Simulation summary

compound  space group  functional  density of states at the Fermi level [per eV per atom]
BaCu<sub>6</sub>P<sub>4</sub>  I4/mmm, No. 139  r²SCAN  0.43
Sc5Co2Ga  I4/mcm  r²SCAN  0.78
Ta3Nb2Fe2  I4/mmm  r²SCAN  0.67
BaCuMnTe<sub>3</sub>  Cmcm, No. 63  r2SCAN+rVV10  0.49
Mg6Pd2Ga  Immm  r²SCAN  0.34
Ca<sub>3</sub>ScTe<sub>4</sub>  Cmmm, No. 65  r2SCAN+rVV10  0.35
Ti<sub>5</sub>C<sub>4</sub>O  R-3m, No. 166  r²SCAN  0.42
Y<sub>6</sub>Ag<sub>5</sub>Au  Cmmm, No. 65  r²SCAN  0.59
LaCoAs<sub>2</sub>  P4/nmm, No. 129  r²SCAN  0.52
CaMg<sub>6</sub>Ni<sub>6</sub>  Immm, No. 71  r²SCAN  0.57
Mg<sub>4</sub>Pd<sub>5</sub>Au<sub>4</sub>  I4/m, No. 87  r²SCAN  0.33
LaNi3As2  C2/m  r²SCAN  0.80